First-principles data

bare Cu(111), reaction RuO4 → RuO3* + O* at a full inhibitor layer of aniline (bound by aniline → C6H6N* + ½ H2; 5.4 per nm²), 1.48 nm² cell, gas at 10 Pa by transition-state theory on r2SCAN+rVV10 (remark: not checked against measurements; from a constrained structure, not a true saddle; the final products' energy is unknown; the top may be a constrained point on the way into the layer; with estimated vibrations) → log10(net TOF / s⁻¹) at 150 °C, without competing reactions -35.2, log10(net TOF / s⁻¹) at 250 °C, without competing reactions -28.4, log10(net TOF / s⁻¹) at 350 °C, without competing reactions -23.7
layer of atomic H on the Mo(110) surface, 14.3 × 10¹⁴ H atoms/cm² by r2SCAN+rVV10 on rescaled rev-vdW-DF2 geometries (remark: the same calculation in rev-vdW-DF2 missed its lab check on pure metals) → mean adsorption energy per H atom (H taken from gaseous ½ H2, negative if exothermic) -0.80 eV
C in place of one N atom 4.3 Å below the TiN(100) surface by rev-vdW-DF2 → z(C) − z(top atoms of clean surface) -4.28 Å, shift of C from its lattice site 0.02 Å, nearest C–Ti separation 2.08 Å, Bader charge on C -1.78 e, largest host-lattice atomic displacement u_max 0.02 Å
tetragonal F2Mg, In-for-Mg substitution by DD-RSH-CAM (remark: a further charge may be stable; this method missed its lab check) → highest stable charge state 1 e, lowest stable charge state q -1 e
pristine monoclinic ZrO2(-111), reaction Zr(tfac)2* + Htfac(g) → Zr(tfac)3* + H* (on O) (tfac = trifluoroacetylacetonate) at a top Zr atom (originally bonded to 6 O), 1.33 nm^2 surface supercell by r2SCAN+rVV10 (remark: not checked against measurements; a state may be metastable; crowded by its periodic images; the last uptake includes an O atom's return to its site) → reaction energy ΔE for taking up the ligand -0.35 eV
HiPr-amd adsorbed on Si-terminated NiSi2(111), HiPr-amd: N,N'-diisopropylacetamidine by rev-vdW-DF2 (remark: this method missed its lab check on binding energies) → Gibbs adsorption energy within the harmonic approximation at 200 °C and 10 Pa 0.12 eV, Gibbs adsorption energy within the harmonic approximation at 300 °C and 10 Pa 0.42 eV, Gibbs adsorption energy within the harmonic approximation at 400 °C and 10 Pa 0.73 eV
beta-N4Si3, C-vacancy pair (C_N–V_N), charge -1, spin 1/2, on the N site with 3 Si at a mean 1.73 Å and the N site with 3 Si at a mean 1.74 Å, about Cs symmetry, nucleus: N with 3 Si at 1.72 to 1.77 Å, 1.77 Å from the atom with the most spin by HSE06 → principal component of A(¹⁴N) with the smallest absolute value 28.8 MHz, ¹⁴N principal hyperfine coupling constant (middle by magnitude) 29.2 MHz, ¹⁴N hyperfine A-tensor eigenvalue with the largest absolute value 40.4 MHz, core-polarization contribution to the ¹⁴N isotropic hyperfine coupling constant -3.22 MHz
Cl-modified α-quartz SiO2(0001) with Cl in place of 6.3 OH per nm², on a surface of 9.7 geminal silanols per nm², 1.44 nm^2 surface supercell by rev-vdW-DF2//r2SCAN+rVV10 → surface-modification-induced change in vacuum level relative to the electrostatic potential at the slab center 0.40 eV
pristine C54 TiSi2(001), O atom (bonded to O, and to Si of the surface) of intact adsorbed O2, adsorbate coverage of 0.64 per nm² by RPBE ΔSCF on r2SCAN+rVV10 geometries (remark: its lab check passed, but had no case like this; the thin slab distorts; the surface is metastable, as it has a lower form; at best metastable, as a reacted form is lower) → binding energy Eb of the oxygen 1s level with respect to the Fermi energy after calibration to one experimental line 531.41 eV
surface ring cyclo[CH2CH2CH2CHCH] on Si-terminated IrSi(011) (in the setting with b < a < c) by detailed balance with unit sticking on optB88-vdW//rev-vdW-DF2 (remark: the same calculation in rev-vdW-DF2 missed its lab check on binding energies) → desorption rate constant at 200 °C, log10(k/s⁻¹) 5.6, desorption rate constant at 300 °C, log10(k/s⁻¹) 7.8, desorption rate constant at 400 °C, log10(k/s⁻¹) 9.3
otherwise hydrogen-terminated Si(110) surface, reaction Si2Cl6(g) → Si2Cl5* + Cl* (dissociative adsorption) at two bonded surface atoms (bare Si and bare Si), slab area 1.25 nm² per cell by RPBE//r2SCAN+rVV10 (remark: r2SCAN+rVV10 missed its lab check on barriers) → energy barrier relative to the adsorbed reactants 0.55 eV, barrier height measured from the separated reactants 0.81 eV, activation barrier for the reverse reaction 1.63 eV, effective barrier (largest climb from any state to a later one along the reaction path) 0.81 eV
amorphous indium gallium zinc oxide with an atomic ratio of In:Ga:Zn = 10:1:1, O atom (bonded to 3 In and 1 Ga at 1.95 to 2.64 Å), defect-free, melt-quenched sample 3 by r2SCAN with semicore states (remark: such values missed their lab check; a learned potential made the glass) → nuclear quadrupole coupling constant C_Q of ¹⁷O 3.59 MHz
bare α-Al2O3(0001), surface O atom (bonded to H and 3 Al; donating an H bond to O; 0.1 Å below the adsorbate-free surface's top heavy atom) beside reacted HCOOH (split into CHO2 (on Al) and H (on O)), coverage 0.73 per nm² by PBEsol ΔSCF on r2SCAN+rVV10 geometries (remark: other products may be lower) → O 1s XPS binding energy referred to the vacuum level of the surface before adsorption and calibrated to a single measured peak 537.25 eV, O 1s chemical shift referenced to the substrate's own O 1s line 1.78 eV
AlN(0001) slab with its topmost Al atoms present as 75% Al–OH and 25% Al–H2O, band of the rock of OH2 bonded to Al (3 modes per cell), supercell cross-section 1.0 nm² by rev-vdW-DF2 (remark: the slab has an unscreened polarization field) → intensity-weighted band centre (harmonic) 1128 cm-1
the reaction AlH(CH3)2Cl* + RuCl(CO)3* → Ru(CH3)Cl(CO)3* + AlH(CH3)Cl* on Al-terminated RuAl(100) by harmonic transition-state theory on RPBE//rev-vdW-DF2 → log10(kf/s⁻¹) at 200 °C, per site at unit coverages -8.9, log10(kf/s⁻¹) at 300 °C, per site at unit coverages -5.3, log10(kf/s⁻¹) at 400 °C, per site at unit coverages -2.8, log10 of the backward rate constant in site⁻¹ s⁻¹ at 300 °C and unit coverages -0.8
lone Rh atom on unsupported monolayer 1H-MoS2 with one S vacancy on the upper face, under 2% in-plane biaxial tension by RPBE on r2SCAN+rVV10 geometries (remark: the same calculation in r2SCAN+rVV10 missed its lab check) → E_bind at the most favourable binding site, free-atom reference, positive when bound 4.07 eV, transition-state energy for penetration relative to the free atom -0.27 eV, energy change from an adatom on the pristine sheet to the most stable site -1.60 eV, transition-state energy for passing through the sheet, relative to an adatom on the pristine sheet 2.19 eV
gaseous W(NtBu), name: (tert-butylimido)tungsten by binary-encounter-Bethe (BEB) theory on Hartree-Fock orbitals with an ωB97M-V threshold (remark: not checked against measurements; Hartree-Fock's electronic state may differ from DFT's) → total cross section for ionization by electron impact at 8 eV 0.402 Å², total cross section for ionization by electron impact at 10 eV 1.11 Å², total cross section for ionization by electron impact at 12 eV 2.11 Å², total cross section for ionization by electron impact at 15 eV 3.94 Å², total cross section for ionization by electron impact at 20 eV 7.72 Å², total cross section for ionization by electron impact at 30 eV 12.9 Å²
vacant O site near the boundary between non-crystalline Al2O3 and non-crystalline SiO2, in a-Al2O3 5.2 Å from interface 1, at a site bound to 4 Al, Fermi energy at the a-Al2O3 valence-band edge, against the isolated O2 molecule by r2SCAN (remark: one site in one model; includes a wider rearrangement of the stack; not converged with the cell's size; not checked against measurements) → E_form(q = +1) 3.94 eV
OH-terminated m-ZrO2(-111) (4.5 bridging OH nm⁻²), Si atom (bonded to N and 3 C) of intact adsorbed SiMe3(NMe2), adsorbate coverage of 0.75 per nm² by r2SCAN ΔSCF on r2SCAN+rVV10 geometries (remark: its lab check passed, but had no case like this; a bond of the surface opens) → Si 2p3/2 XPS binding energy referred to the vacuum level of the surface before adsorption and calibrated to a single measured peak 105.62 eV
Hf0.5Zr0.5O2 in the tetragonal P42/nmc phase with 12.5% silicon substitution on the cation sublattice, zero external stress, random alloy modelled by one Hf14Zr14Si4O64 SQS by PBEsol (remark: the same calculation in r2SCAN+rVV10 missed its lab check; the tetragonal cell is distorted, and is tetragonal only on average; the cell is held, and may deform if free) → mean static dielectric constant at fixed strain 31.1, smallest eigenvalue of the static εr tensor at zero strain change 20.7, intermediate principal clamped static permittivity ε^S 35.1, largest principal static relative permittivity ε^S 37.5
reaction TiCl4(g) + e⁻ → TiCl3⁻(g) + Cl(g) by r2SCAN-D4//ωB97X-D3(BJ) (remark: not checked against measurements) → 0 K thermochemical limit for the reaction 2.32 eV
polar o-HfO2 with 3.12% of the cations replaced by Sr and 1.56% of the O sites left vacant as compensation, biaxially strained (-1%) (111) film, one Hf31SrO63 special quasi-random supercell, monodomain state, direction 1 the long axis and direction 3 the polar axis, with P measured from fluorite by PBEsol (remark: not checked against measurements) → C44 89 GPa, C55 89 GPa, C66 124 GPa
bixbyite In2O3, Si-O pair (Si_In–O_i), charge +1, on the In site with 6 O at 2.13 to 2.23 Å, atom: O with 1 O at 1.48 Å and 1 Si at 1.73 Å, part of the defect by HSE06 ΔSCF on r2SCAN geometries (remark: such values missed their lab check) → O 1s core-level shift relative to the perfect crystal 2.96 eV
formation of [Ru(CH4N2O)(H2O)5]³⁺ from [Ru(H2O)6]³⁺ and CH4N2O in water with loss of H2O, ligand, in any protonation state: urea by ωB97M-V/SMD//B3LYP-D4 with 12 explicit outer waters (remark: this method missed its lab check; the method's mean absolute error on like measurements is 1.8 log units) → log10 K_assoc at T = 25 °C 0.9, standard Gibbs free energy change for the reaction at 25 °C -4.9 kJ mol⁻¹
amorphous InGaZnO4, Zn atom (neighbours O at 1.99, 2.02 and 2.16 Å; H at 1.72 and 1.96 Å; nearest metal In at 2.87 Å; 1.72 Å from the defect) at an O vacancy holding two H (charge 0; as two H on metals; the missing O was bonded to 3 In and 1 Zn; nearest metals In at 1.8 Å, Zn at 2.0 Å, In at 2.2 Å, In at 2.6 Å and Ga at 3.5 Å) by LAK on r2SCAN geometries (remark: such values missed their lab check; a learned potential made the glass; includes a lasting rearrangement of the glass) → C_Q(⁶⁷Zn) 34.7 MHz, asymmetry parameter η of the electric field gradient tensor 0.55
gas-phase reaction NbMe5 + NH3 → NbMe4(NH2) + CH4 by r2SCAN-D4//PBE0-D3(BJ) (remark: not checked against measurements; the barrier from the reactants' complex may be much higher) → apparent enthalpy barrier of the single step at 298 K, relative to infinitely separated reactants 33.6 kJ mol⁻¹
a-SiO2 (1 OH per 6 Si, Si36O75H6 supercell), one Ar atom, in one cell's bottleneck window, ringed by 11 silicon and 11 oxygen atoms, centered 1.51 Å from the nearest atom of the unperturbed matrix, closest approach 2.49 Å between argon and hydrogen by transition-state theory on r2SCAN+rVV10 (remark: not checked against measurements; the glass is a bond-switching model; uncertain by an order of magnitude or more; a real film may be far more permeable) → cell-specific log10 permeability (mol/(m s Pa), dilute gas, T = 25 °C) -37.5, cell-specific log10 permeability (mol/(m s Pa), dilute gas, T = 200 °C) -28.8, cell-specific log10 permeability (mol/(m s Pa), dilute gas, T = 400 °C) -24.4
elementary step Ti(CH3)I3* → TiI3* + CH3* on Al-terminated γ-phase TiAl(110) by r2SCAN+rVV10//rev-vdW-DF2 (remark: this method puts whole depositions too far uphill; the slab's lower magnetic state isn't used) → energy of reaction with all species adsorbed separately 0.28 eV
the aqueous oxidation of the Si-Ge bond of Si(GeH3)(OH)2-GeH3 (a cluster model of SiGe) by H2O2 with HCl, 3 further explicit waters, etchant at 1 mol/L, its parts already together, multistep oxidation by ωB97M-V/SMD//B3LYP-D4 (remark: this method missed its lab check; the change with temperature is unreliable; ωB97M-V's barriers for Ge and SiGe are far above those from measured etch rates) → ΔG‡ at 80 °C (maximum rise in G from the reactants or any prior minimum) 106.3 kJ mol⁻¹, base-10 logarithm of the per-bond Eyring rate in s⁻¹ at 80 °C and a pre-associated etchant concentration of 1 mol L⁻¹ -2.9
one Li atom on a perfect, vacancy-free 1T-HfSe2 ML sheet (freestanding) by r2SCAN+rVV10 (remark: not checked against measurements; may not be converged) → cross-layer diffusion barrier starting at the landing site 3.41 eV
zinc-blende GaAs (space group F-43m), vacancy of As, net spin 0 μB at charge +3 and 1 μB at charge +2 by DD-r2SCAN (remark: one charge is never the lowest (negative U); such values missed their lab check) → relaxation energy in charge state +3, from the equilibrium geometry of charge state +2 0.42 eV, SHR in charge state +3, from the geometry of charge state +2 33, effective phonon energy ħΩ in charge state +3, along the +3/+2 configuration coordinate 12 meV, relaxation energy in charge state +2, from the equilibrium geometry of charge state +3 0.33 eV, SHR in charge state +2, from the geometry of charge state +3 28, effective phonon energy ħΩ in charge state +2, along the +3/+2 configuration coordinate 11 meV
gas-phase reaction AuCl(OH2) → AuCl + H2O by a collision-limit estimate on ωB97M(2)//PBE0-D3(BJ) (remark: not checked against measurements) → upper-limit estimate of log10(k∞ / s⁻¹) at T = 200 °C 4.0, upper-limit estimate of log10(k∞ / s⁻¹) at T = 300 °C 6.1, upper-limit estimate of log10(k∞ / s⁻¹) at T = 400 °C 7.7